## wurtzite InN (P63mc, no. 186), -0.8% isotropic strain within the (0001) plane
PBEsol on HSE06 bands with spin–orbit coupling results
remark: doubtful
hole mobility perpendicular to the strained plane at 300 K: 46.48 cm²/Vs
experimental value: unstrained InN (wurtzite, P63mc): hole mobility 30 cm²/(V s) (300 K)